{"compound": "reaction H2O + Hf(OH)3(NH2) → NH3 + Hf(OH)4 in aqueous solution", "system": "non-ionized species at 1 mol·L⁻¹ in pure water, solvent not modeled explicitly", "method": "ωB97M-V/SMD//B3LYP-D4", "remark": "checked against only a few measurements", "ΔG of reaction (25 °C) [kJ mol⁻¹]": -71.0, "ΔE_rxn (electronic) [kJ mol⁻¹]": -62.8}